Calculated properties

Sc<sub>3</sub>ZnN (Imma), neutral missing nitrogen atom (v<sub>N</sub>), 30-atom supercell, referenced to the pure elements by N12 (remark: doubtful: it includes the strain energy of another functional's geometry) -> E<sub>f</sub> 4.1 eV
ordered In<sub>0.5</sub>Al<sub>0.5</sub>Sb (R3m), neutral missing indium atom (v<sub>In</sub>) (site 2 of 2), 32-atom supercell, referenced to the pure elements by vdW-DF2 (remark: doubtful: it includes the strain energy of another functional's geometry) -> E<sub>f</sub> 0.2 eV
ZrSi<sub>3</sub>O<sub>8</sub> (Cmmm), neutral missing oxygen atom (v<sub>O</sub>) (next to 3 Si), 24-atom supercell, referenced to the pure elements by SCAN+rVV10 (remark: doubtful: it includes the strain energy of another functional's geometry) -> E<sub>f</sub> 6.6 eV
FrRb<sub>3</sub>Te<sub>2</sub> (P-4m2), neutral missing tellurium atom (v<sub>Te</sub>), 24-atom supercell, referenced to the pure elements by r²SCAN -> E<sub>f</sub> 4.0 eV